DFT results

OFR2 run on ZrTa₃C₄ [Pm-3m, no. 221] finished: calculated E_gap = 0.00 eV
DFT-PBEsol run on CsSnO₆I [P312, no. 149] finished: Hill shear modulus = 21.44 GPa, Hill Young's modulus E_H = 56.17 GPa, elastic stiffness c11 = 135.1 GPa, elastic stiffness c12 = 71.05 GPa, elastic stiffness c13 = 16.93 GPa
DFT-PBEsol run on CaZnSi₂N₄ [I-4, no. 82] finished: ε_s = 12.2
DFT-PBEsol run on Zr3Zn [Pm-3m] finished: K_0 = 103 GPa
DFT-PBEsol run on Zr₄NiGe [I422, no. 97] (remark: without LO-TO splitting) finished: highest optical phonon frequency at Γ = 253 1/cm
DFT-PBEsol run on Nb₂PbC [P6₃/mmc, no. 194] (remark: without LO-TO splitting) finished: highest optical phonon frequency at Γ = 645 1/cm
PBEsol+D3(BJ) run on BeS [P-3m1, no. 164], -2% (0001) biaxial strain (remark: without LO-TO splitting) finished: highest optical phonon frequency at Γ = 648 1/cm
DFT-PBEsol run on Zr2InMg [P4/mmm] finished: resistivity ρ at 300 K = 32.3 μΩ·cm
rigid-ion Morse (force field) run on Sr₂Co₃O₅ [Immm, no. 71] (remark: doubtful: the cell is unstable against strain in DFT) finished: K_0 = 101 GPa
Stillinger-Weber (force field) run on Hg3S2Se [Cmc21] finished: minimum optical phonon frequency ω_min at the Γ point (imaginary modes negative) = 51.17 1/cm
SG4 run on ordered Hf₀.₅Ti₀.₅Si [Amm2, no. 38] finished: near-Fermi-level density of states (DOS, window half-width ≈ 0.2 eV) = 0.313 states/eV per atom, Fermi velocity averaged over the Fermi surface = 3.907 10⁵ m/s, free-carrier plasma energy averaged over all directions = 3.274 eV, direction-averaged ρλ = 23.15 10⁻¹⁶ Ω m²
hybrid DFT (HSE06) run on ZnO [P6₃mc, no. 186] finished: calculated lowest direct band-gap energy E_dir = 2.438 eV; vs observed: ZnO (wurtzite, P63mc): band gap = 3.2 eV
WC run on MgMnP [P4/nmm, no. 129] finished: magnetic moment = 0.70 Bohr magnetons per atom
DFT (r2SCAN) run on TiTaCu4 [Immm] finished: cell volume per atom = 13.2 Å³/atom
MACE-MPA-0 (machine-learned potential) run on SrBe₂P₂ [I4/mmm, no. 139] finished: formation energy per atom = -0.70 eV/atom
DFT-PBEsol run on Ta₂VCo₂Cu [C2/m, no. 12] finished: θ_D from the mean sound velocity = 421.9 K